{"compound": "otherwise adsorbate-free InSb(110) surface", "system": "reaction Cl* + H* → HCl(g) (recombinative desorption) at two bonded surface atoms (In-Cl and Sb-H), 1.80 nm² surface cell", "method": "HSE06-D3(BJ)//r2SCAN+rVV10", "remark": "not checked against measurements", "net reaction energy to the desorbed, separated products [eV]": 1.03, "reaction energy with products still adsorbed [eV]": 0.53, "energy needed to release the adsorbed product into the gas phase [eV]": 0.50}
{"compound": "N-site dangling bond with two Si back-bonds occupied by S instead of N, near the Si2N2O/Si(001) interface", "system": "a-Si2N2O side of interface 1, d = 0.4 Å", "method": "HISS", "remark": "one site in one model; not checked against measurements", "passivation reaction energy (negative if exothermic) exchanging atoms with orthorhombic S8 and N2 molecules (Fermi level at mid-gap of Si) [eV]": 0.40}
{"compound": "Si52N56H16 model of Si-rich a-SiN:H with 13% hydrogen content", "system": "reaction Si-N + HCl → Si-Cl + H-N of one molecule with one Si-N bond, avg. over 3 typical bond sites", "method": "rev-vdW-DF2 on r2SCAN+rVV10 geometries", "remark": "the same calculation in r2SCAN+rVV10 missed its lab check on reaction energies; the glass is a bond-switching model; many such bonds gave no path; at some sites the attacked bond doesn't fully break", "energy of reaction from the separated gas molecule and glass, negative when energetically favored [eV]": 0.67}
{"compound": "reaction NiCp(NO)(g) + 2 SiH2I2(g) → NiSi(s) + CpH(g) + SiI4(g) + 1/2 H2(g) + 1/2 N2(g) + H2O(g)", "method": "optB88-vdW//rev-vdW-DF2", "remark": "this method missed its lab check, putting depositions too far uphill", "electronic energy of reaction [eV]": -3.42, "reaction free energy ΔG(T = 200 °C, pi = 1 bar for each gas) [eV]": -3.74, "reaction free energy ΔG(T = 300 °C, pi = 1 bar for each gas) [eV]": -3.84, "reaction free energy ΔG(T = 400 °C, pi = 1 bar for each gas) [eV]": -3.94}
{"compound": "MgO", "space_group": "Fm-3m", "system": "in tension along [100], other stresses relaxed", "method": "r2SCAN", "remark": "past the first instability in r2SCAN", "deformation energy ΔE at 10% strain in tension [meV/atom]": 52.1}
{"compound": "HfZrO4", "space_group": "Pc", "system": "Si on Hf's site next to interstitial O, polar orthorhombic phase, Hf and Zr in alternate (001) planes, charge -2, at a 3-fold site of O, C1 symmetry, local vibrational mode: the highest of 3 found about its light atoms, mainly a stretch of Si-O", "method": "r2SCAN", "remark": "its lab check passed, but had no case like this", "harmonic wavenumber [cm^-1]": 862, "¹⁸O-labelled mode wavenumber in the harmonic approximation (label replacing the ¹⁶O of the defect) [cm^-1]": 839, "harmonic wavenumber for ²⁸Si → ³⁰Si isotopic substitution at the Si atom of the defect [cm^-1]": 855}
{"compound": "vanadium disilicide", "space_group": "P6222, no. 180", "system": "boron interstitial (B(i)), B at the most stable site, with 4 Si and 4 V neighbors, relative to α-rhombohedral boron", "method": "PBEsol on rescaled r2SCAN geometries", "remark": "not checked against measurements", "E_sol (no ZPE) [eV]": 1.34}
{"compound": "amorphous mixed oxide of indium, gallium and zinc in the atomic proportions 1:3:2", "system": "Zn atom (bonded to 4 O; 3.38 Å from the defect) at interstitial H (charge -1; as a hydroxyl; nearest metals Ga at 2.4 Å, Ga at 2.7 Å, Ga at 2.7 Å, In at 2.7 Å and In at 2.8 Å)", "method": "r2SCAN", "remark": "such values missed their lab check; a learned potential made the glass; metals trap two of the electrons, and in HSE06 such forms are almost never as stable as charge +1; the sign means little, as η is near 1", "⁶⁷Zn quadrupole coupling constant (C_Q) [MHz]": 17.1, "η (EFG)": 0.99}
{"compound": "m-ZrO2(-111), clean surface", "system": "etch step *ZrF + HF(g) → *ZrF-F + H (on 1 O), where F is shared with Zr (HF splitting its H-F bond; once the site has reacted with 1 HF), 1.33 nm² surface cell", "method": "r2SCAN+rVV10", "remark": "the saddle covers only a later part of the step", "qTS(Zr) of the reacting atom (Bader) [e]": 2.73, "qTS(O) of the reacting atom (Bader) [e]": -1.31, "qTS(F) of the reacting atom (Bader) [e]": -0.77, "qTS(H) of the reacting atom (Bader) [e]": 0.62}
{"compound": "Q³ α-cristobalite SiO2(101) surface (4.9 SiOH nm⁻²)", "system": "band of the O-H stretch of OH bonded to Si (the higher in wavenumber of 2 such; one mode per cell) at the reacting site after the step O-SiMe3* + Al2Me6 → O-Al2Me5* + SiMe4 (earlier: SiMe3(NMe2) binds at O-H and loses NMe2 as HNMe2), cell area 1.6 nm²", "method": "r2SCAN+rVV10", "remark": "not checked against measurements; the product may have lower forms", "surface-normal component of the infrared intensity per cell [km/mol]": 34}
{"compound": "Ti-substituted 4H-SiC (P63mc, 2.78% of C atoms replaced, dopant density 1.3×10²¹ cm⁻³)", "system": "neutral impurity under periodic boundary conditions, cubic-like (k) site surrounded by 4 Si, site-symmetry group m (Cs), cell held at the undoped r2SCAN lattice, without spin-orbit coupling", "method": "TASK on r2SCAN geometries", "remark": "not checked against measurements", "calculated mean energy of the lowest Ti d level in the gap (above the valence band edge) [eV]": 1.25, "calculated bottom of the lowest Ti d level in the gap (above the valence band edge) [eV]": 0.98, "calculated top of the lowest Ti d level in the gap (above the valence band edge) [eV]": 1.51, "filling of the lowest Ti d level in the gap [%]": 100, "share on Ti of the lowest Ti d level in the gap [%]": 46}
{"compound": "Ta-for-Si substitution at the β-Si3N4(0001)/Si-terminated CoSi2(111) CSL interface", "system": "solute coverage 1 atom per 0.49 nm², 4:1 coincidence cell, 0° rotation, Si3N4 strained -1.2% and -1.2%", "method": "RPBE", "remark": "the same calculation in r2SCAN missed its lab check; an idealized interface, with no sites tried inside the Si3N4; depends on the coverage, as the cell is narrow; the fracture surfaces are metastable", "effect of solute on work of separation, per solute atom, Rice-Wang (positive = cohesion-enhancing, negative = embrittling), CoSi2-side fracture surface carrying the solute [eV]": -0.29}
{"compound": "otherwise clean Si0.5Ge0.5(001)-2×1, strained to the lattice of Si (−2.0%)", "system": "reaction SiH2CH3* → SiH2* + CH3* (decomposition of an adsorbed fragment; the group's CH3 moves to a surface Si atom that is two bonds from its site, and its Si atom bonds to a surface Ge atom that is two bonds from its site) at the two atoms of one dimer (Si-SiH2CH3 and Si-H), 2.36 nm² cell", "method": "RPBE//r2SCAN+rVV10", "remark": "not checked against measurements; one random arrangement of the alloy; the reference surface relaxed to a lower form", "ΔE_rxn, product at the best site found [eV]": -0.21}
{"compound": "MgAl2O4 (amorphous)", "system": "one Kr atom, at one cell's bottleneck, in a ring of 5 Al and 5 O atoms, centred 1.59 Å from the nearest atom of the undisturbed glass, closest contact Kr to O 2.54 Å", "method": "r2SCAN+rVV10", "remark": "a learned potential made the glass; bonds of the glass change; a lower path may be missing; the top is approximate, as no saddle converged", "site-to-site jump distance across the barrier [Å]": 4.2, "Δr_max of the glass atoms (initial to final state of the jump) [Å]": 0.9, "hopping barrier for that one jump from its shallower minimum, using coarser settings [eV]": 1.31, "activation energy for that single hop out of the deeper well (coarser computational settings) [eV]": 1.98}
{"compound": "Si-Si bond cleavage in SiF3-Si(OH)3 (a cluster model of silicon) by HF2⁻ in aqueous solution", "system": "3 additional explicit water molecules, 1 M etchant, associative mechanism", "method": "r2SCAN-D4/SMD//B3LYP-D4", "remark": "this method missed its lab check; the change with temperature is unreliable", "log10 k (Eyring, per bond, k in s⁻¹, 80 °C, 1 M etchant)": 2.0}
{"compound": "cerium-doped α-Ga2O3, R-3c, with Ce substituting for 1.56% of the Ga atoms (6.5×10²⁰ /cm³)", "system": "neutral dopants in a periodic supercell, undoped r2SCAN lattice parameters", "method": "r2SCAN", "remark": "not checked against measurements", "average linear lattice strain if the cell were allowed to relax [%]": 0.313, "Δc/c upon cell relaxation [%]": 0.078, "lattice strain perpendicular to the c axis upon cell relaxation [%]": 0.430, "dopant lattice expansion coefficient β = (Δa/a)/N [Å³]": 4.83, "calculated lattice-strain component of ΔEg upon doping [eV]": -0.110}
{"compound": "diffusion of the Si vacancy along the (112)[1-10] symmetric tilt grain boundary in C11b WSi2", "method": "PBEsol", "remark": "not checked against measurements", "segregation energy referenced to the identical defect in bulk WSi2 (negative values favor segregation) [eV]": -1.38}
{"compound": "hydroxylated α-Al2O3 (0001) with a bridging OH density of 15.3 nm⁻²", "system": "reaction O-H* + O-Al(NMe2)2* → (O)2Al(NMe2)* + HNMe2 (later ligand exchange; following O-H* + Al(NMe2)3 → O-Al(NMe2)2* + HNMe2; the grafted Al is bonded to one O and one OH of the surface), 1.37 nm² supercell", "method": "r2SCAN+rVV10", "d(Al–O) of the new bond in the product [Å]": 1.74}
{"compound": "Pt adatom on Mo(211)", "method": "transition-state theory on r2SCAN+rVV10", "remark": "this method missed its lab check on barriers; the slab's magnetism may be an artefact; the prefactor is assumed, and may be tenfold off", "adatom-surface atom exchange rate per path at 25 °C [s⁻¹]": 1.1e-13, "adatom-surface atom exchange rate per path at 100 °C [s⁻¹]": 1.2e-08, "adatom-surface atom exchange rate per path at 250 °C [s⁻¹]": 0.0069, "adatom-surface atom exchange rate per path at 400 °C [s⁻¹]": 10}
{"compound": "β-gallia", "space_group": "C2/m, no. 12", "system": "gallium-site gold (Au(Ga)), charge -1, spin 1/2, on the Ga site with 6 O at a mean 2.00 Å, about C1 symmetry, nucleus: O with 3 Ga at 1.85 to 2.08 Å and 1 Au at 2.17 Å, 2.17 Å from the atom with the most spin", "method": "r2SCAN on HSE06 geometries", "remark": "in a test radical the isotropic part was over 25% off the all-electron value", "isotropic ¹⁷O hyperfine constant A_iso [MHz]": -66.0, "anisotropic ¹⁷O hyperfine coupling constant b (A∥ = a + 2b) [MHz]": -18.3}
{"compound": "bare Rh(111)", "system": "ordered monolayer of the phosphonic acid C6H7O3P (R-PO(OH)2 → RPO3H* + ½ H2, R = phenyl), 4.6 molecules per nm², 2 per cell", "method": "optB88-vdW on rev-vdW-DF2 geometries", "remark": "not checked against measurements", "ΔE_rxn per molecule (vs uncoated surface + gas, negative if favourable) [eV]": -2.00}
{"compound": "tantalum monocarbide", "space_group": "Fm-3m, no. 225", "system": "freestanding 0.89 nm (100) film, 4-layer slab", "method": "PBEsol on rescaled r2SCAN geometries", "remark": "this method missed its lab check on elements' work functions", "Φ [eV]": 3.62}
{"compound": "the aqueous cleavage of the Si-Si bond of SiF3-SiH3 (a cluster model of silicon) by water (helped by NH3)", "system": "3 further explicit waters, etchant at 1 mol/L, associative path", "method": "ωB97M-V/C-PCM//B3LYP-D4", "remark": "this method missed its lab check", "G(product complex) − G(separated reactants) at 25 °C [kJ/mol]": -147.0}
{"compound": "third transition state in the aqueous cleavage of the Si-N bond of Si(NHSiH3)(NH2)2-NHSiH3 (a cluster model of silicon nitride) by F⁻ with NH4⁺", "system": "3 further explicit waters, etchant at 1 mol/L, its parts already together, associative path; at this point: Si-N breaks", "method": "B3LYP-D4/C-PCM", "Si–N distance to the leaving group [Å]": 2.473, "imag. freq. (abs. value) [cm^-1]": 132}
{"compound": "amorphous mixed oxide of indium, gallium and zinc in the atomic proportions 3:1:2", "system": "O atom (neighbours Ga at 1.94 Å (which has 4 O), In at 2.22 Å (5 O), In at 2.22 Å (5 O), In at 2.30 Å (6 O); 1.67 Å from the defect) at an O vacancy (charge +2; the missing O was bonded to 2 In, 1 Ga and 1 Zn; nearest metals In at 2.0 Å, Ga at 2.1 Å, In at 2.6 Å, Zn at 2.8 Å and Zn at 3.2 Å)", "method": "LAK on r2SCAN geometries", "remark": "such values missed their lab check; a learned potential made the glass; includes a lasting rearrangement of the glass; the sign means little, as η is near 1", "¹⁷O quadrupole coupling C_Q (eQV_zz/h) [MHz]": 1.88, "η (EFG)": 0.93}
{"compound": "a-GaZnO (Ga:Zn = 1:2)", "system": "15 O atoms (those within 4 Å of the defect) at an O vacancy holding two H (charge 0; as two H on metals; the missing O was bonded to 1 Ga and 3 Zn; nearest metals Zn at 2.0 Å, Ga at 2.2 Å, Zn at 2.3 Å, Zn at 2.3 Å and Ga at 3.3 Å)", "method": "r2SCAN", "remark": "not checked against measurements; a learned potential made the glass", "mean initial-state O 1s core-level shift (CLS) in binding energy vs. the same atoms without the defect [eV]": -0.01}
{"compound": "e + Fe(OAc)3 → OAc + Fe(OAc)2+ + 2e (dissociative ionization, gas phase)", "method": "B2GP-PLYP-D3(BJ)//ωB97X-D3(BJ)", "remark": "not checked against measurements", "0 K thermochemical threshold energy [eV]": 11.07}
{"compound": "Co", "space_group": "P63/mmc", "system": "in tension along [10-10], other stresses relaxed", "method": "PBEsol", "remark": "past the first instability in PBEsol", "true tensile stress at 12.5% strain [GPa]": 26.8, "true tensile stress at 15% strain [GPa]": 29.0, "true tensile stress at 17.5% strain [GPa]": 30.2, "true tensile stress at 20% strain [GPa]": 31.0, "true tensile stress at 22.5% strain [GPa]": 31.5, "true tensile stress at 25% strain [GPa]": 31.4}
{"compound": "gas-phase protolysis MnCp2 + CH3C(O)OH → Mn(CH3C(O)O)Cp + CpH", "method": "transition-state theory with Eckart tunneling on r2SCAN-D4//ωB97X-D3(BJ)", "remark": "the same calculation in ωB97M-V missed its lab check on rates; a ground state's spin is unsure", "log10(k∞/cm³ molecule⁻¹ s⁻¹) at 100 °C": -10.6, "log10(k∞/cm³ molecule⁻¹ s⁻¹) at 200 °C": -11.4, "log10(k∞/cm³ molecule⁻¹ s⁻¹) at 300 °C": -11.9, "log10(k∞/cm³ molecule⁻¹ s⁻¹) at 400 °C": -12.3}
{"compound": "single Al adatom on Al(111) with a 3:1 Al:Cr mixed surface layer", "method": "transition-state theory on RPBE with PBEsol's prefactor", "remark": "not checked against measurements; the added element's arrangement is assumed", "jump rate per path along the easiest diffusion direction at 25 °C [s⁻¹]": 5.1e+09, "jump rate per path along the easiest diffusion direction at 100 °C [s⁻¹]": 1.4e+10}
{"compound": "Ge–Si bond cleavage in Ge(SiH3)2(OH)-SiH3 (a cluster model of SiGe) by NH2O⁻ in aqueous solution", "system": "3 additional explicit water molecules, 1 M etchant, direct pathway without an adduct, not the lowest path found", "method": "ωB97M-V/C-PCM//B3LYP-D4", "remark": "this method missed its lab check; ωB97M-V's barriers for Ge and SiGe are far above those from measured etch rates", "ΔG‡ at 25 °C (maximum rise in G from the reactants or any prior minimum) [kJ/mol]": 80.9}
{"compound": "the gas-phase silylation BBr3 + SiH2Cl2 → BBr2SiHCl2 + HBr", "method": "ωB97X-D3(BJ)", "entropy of activation at 298 K with respect to the free reactants (singlet channel, 1 bar standard state) [J/(mol K)]": -163.0, "zero-point energy of the singlet transition state relative to the separated reactants [kJ/mol]": -5.1}